Computed values

| compound | space group | theory | remark | surface band gap as a percentage of the bulk gap at the semi-local level [%] |
|---|---|---|---|---|
| ordered PbTe₀.₅S₀.₅ | R-3m | derived from a search for surface states (r2SCAN+rVV10) | - | 100 |
| Ca3Hg2Se5 | I-4m2 | derived from a search for surface states (r2SCAN+rVV10) | - | 100 |
| stannite CuInSe₄Zn₂ | - | derived from a search for surface states (r2SCAN+rVV10) | may differ on a face or cut of like energy | 88 |
| brownmillerite In₂O₅Sr₂ | - | derived from a search for surface states (r2SCAN) | may differ on a face or cut of like energy | 99 |
| Zn2Ge2SbP3 | C2 | derived from a search for surface states (r2SCAN) | may differ on a face or cut of like energy | 54 |